First-principles data

1. initially bare amorphous InGaZnO<sub>4</sub>, then with 0.9 HCl per nm² added, recoil ejection of Cl from the surface, kick along the outward normal to the Cl atom, which has 2 Cl-Zn bonds to the surface and is outermost, 1.16 nm² cell at 0 K, one trajectory after a recoil of 4.865 eV: r2SCAN molecular dynamics (remark: the fragment may still share charge with the slab where its flight was stopped; a learned potential made the glass) m(Cl) within the atomic spheres at t = 10.3 fs 0.00 Bohr magnetons, m(Cl) within the atomic spheres at t = 22.3 fs 0.00 Bohr magnetons, m(Cl) within the atomic spheres at t = 34.3 fs 0.00 Bohr magnetons, m(Cl) within the atomic spheres at t = 50.8 fs 0.00 Bohr magnetons, m(Cl) within the atomic spheres at t = 68.8 fs 0.00 Bohr magnetons, m(Cl) within the atomic spheres at t = 89.8 fs 0.34 Bohr magnetons